Within r2SCAN+rVV10, p-toluidine adsorbed on bare Cu(111) slab (in-plane cell area 0.88 nm²) is found to have a closest approach of the molecule's N to any surface Cu atom of 2.19 angstrom and a Bader charge of the adsorbate of 0.04 e.